compound	space group	case	theory	remark	result
rearranged form of bare monoclinic HfO2(001), then modified (O replaced by 2 Cl: 5.7 per nm²)	-	recoil ejection of HfCl from the surface, kick along the outward normal to the group HfCl as a whole, which has 2 Hf-O and 3 Hf-Cl bonds to the surface and whose Hf lies 2.26 Å below the highest atom, 1.06 nm² cell at 0 K, one trajectory after a recoil of 10.42 eV, the departing fragment being the kicked atoms with any ligands that hung on them, less any that have broken away	r²SCAN molecular dynamics	may be off, as the trajectory didn't conserve energy well	sphere-integrated spin magnetization of the escaping fragment at 17.04 fs 0.00 Bohr magnetons; sphere-integrated spin magnetization of the escaping fragment at 38.04 fs 0.00 Bohr magnetons; sphere-integrated spin magnetization of the escaping fragment at 63.63 fs 0.00 Bohr magnetons; sphere-integrated spin magnetization of the escaping fragment at 103.21 fs 0.00 Bohr magnetons; sphere-integrated spin magnetization of the escaping fragment at 161.8 fs 0.00 Bohr magnetons; sphere-integrated spin magnetization of the escaping fragment at 239.96 fs 0.00 Bohr magnetons
Ta₄N₅	I4/m, #87	dissolved Ru, chemical potentials bounded by the elemental phases or spontaneous vacancy formation, competing compounds not considered	PBEsol on r²SCAN geometries	not checked against measurements; this route is in doubt	Ta-rich equilibrium activation enthalpy of interstitial diffusion, with its most stable site as the zero of energy 5.69 eV; N-rich equilibrium activation enthalpy of interstitial diffusion, with its most stable site as the zero of energy 6.46 eV
amorphous Ga-Zn-O with Ga:Zn = 1:2	-	O atom (bonded to 3 Ga at 1.84 to 1.96 Å), defect-free, melt-quenched sample 4	r2SCAN	such values missed their lab check; a learned potential made the glass	¹⁷O quadrupole coupling C_Q (eQV_zz/h) 3.95 MHz; asymmetry parameter η of the electric field gradient tensor 0.35
clean Al0.5Ga0.5N(10-10)	-	reaction Ga(CH3)3(g) → Ga(CH3)2* + CH3* (dissociative adsorption; Ga(CH3)2 goes to the N atom and CH3 to the Ga atom) at two bonded surface atoms (bare Ga and bare N), 1.27 nm² cell	ωB97M-V//r²SCAN+rVV10	not checked against measurements; one random arrangement of the alloy	adsorption energy prior to reaction, negative for binding -2.04 eV; reaction energy from separated reactants to product -2.75 eV
wurtzite AlN with Zn on 16.7% of the cation sites and Si on 16.7% of the cation sites	-	(0001) film at 0% biaxial strain, one quasi-random Al32Zn8Si8N48 cell, uniform polarization reversal through the layered hexagonal structure	PBEsol	the same calculation in r2SCAN+rVV10 missed its lab check; real films switch at far lower fields	intrinsic coercive field from the maximum slope of the switching path, forward 38.5 MV/cm; intrinsic Ec from the steepest slope of the path (backward) 38.9 MV/cm
C-type scandium oxide	-	Ag dopant on a Sc site (Ag_Sc), 8a site, CN = 6 (O), d_avg = 2.12 Å	HSE06	less sure for a partly filled d or f shell; the host's gap may be too narrow	(-/2-) thermodynamic transition level above the valence band edge 2.62 eV; (-/2-) thermodynamic transition level below the conduction band edge 3.09 eV
wurtzite gallium nitride	-	complex of a Mn dopant on a Ga site and a Ge dopant on a Ga site (Mn_Ga–Ge_Ga), overall spin moment 3 μB when the defect charge is +2, 4 μB when it is +1	r2SCAN	the pair isn't bound at some charges; such energies were too low in their lab check	vertical emission energy for radiative electron capture at charge state +2 1.35 eV; E_opt (vertical), hole photoionization to the valence band from charge +2 1.02 eV
amorphous In-Zn-O with In:Zn = 5:1	-	O atom (bonded to 3 In; to 4 In without the defect; 2.07 Å from the defect) at interstitial H (charge -1; as a hydroxyl; nearest metals In at 2.5 Å, In at 2.5 Å, In at 2.6 Å, In at 2.9 Å and In at 2.9 Å)	r2SCAN	such values missed their lab check; a learned potential made the glass; the structure isn't a minimum in HSE06; it may ionize in a larger cell; metals trap two of the electrons, and in HSE06 such forms are almost never as stable as charge +1; includes a lasting rearrangement of the glass	¹⁷O quadrupole coupling C_Q (eQV_zz/h) 5.65 MHz; asymmetry parameter η of the electric field gradient tensor 0.12
SiO₂ on the (0001) and (000-1) surfaces of 4H-SiC	-	Si atom (bonded to 1 N at 1.78 Å and 3 C at 1.91 to 1.94 Å; bonded to the added N; 1.3 Å into the 4H-SiC from the interface at the C face (000-1) of 4H-SiC) at a C dangling bond (backed by three Si) with N in place of the C (charge 0; 0.9 Å into the 4H-SiC from the interface at the C face (000-1) of 4H-SiC) in a stack	r²SCAN ΔSCF on HSE06 geometries	atoms' shifts narrowly missed their lab check; one small model of the interface; the frozen core made Si's shifts 12% too large in test molecules	Si 2p core-level shift relative to the same atom in the defect-free structure 0.46 eV
Ti2CN	I41/amd	B trapped at a vacancy of N, B next to 6 Ti, one C atom moved from its own site to a site of N	r2SCAN	-	Bader charge on B -1.61 e; volume of the B atom's Bader basin 12.5 Å3
t-phase ZrO₂ (P42/nmc) with 6.25% Ba (cation-site basis) and 3.12% compensating O vacancies (O-site basis)	-	lattice-matched to the polar phase's (111) plane under -2% biaxial strain, own minimum-energy orientation, cation disorder from a single Zr₃₀Ba₂O₆₂ SQS	HSE06 on r²SCAN+rVV10 geometries	not checked against measurements; the tetragonal cell is distorted, and is tetragonal only on average	calculated Eg (counting any defect levels) 5.3 eV
uncovered, distorted (100) face of TaN in its cubic phase	-	surface Ta atom (bonded to 5 N, and to Cl of the adsorbate; 0.6 Å below the adsorbate-free surface's top heavy atom; one of 3 alike) beside reacted InCl3 (split into Cl2In (on Ta) and Cl (on Ta)), adsorbed at a surface density of 0.65 × 10¹⁴ per cm²	RPBE ΔSCF on r²SCAN+rVV10 geometries	its lab check passed, but had no case like this; the thin slab distorts; the surface is metastable, as it has a lower form; the slab is probably too thin, so it may be 0.4 eV off; other products may be lower	Ta 4f7/2 relative binding energy (substrate line set to zero) 0.01 eV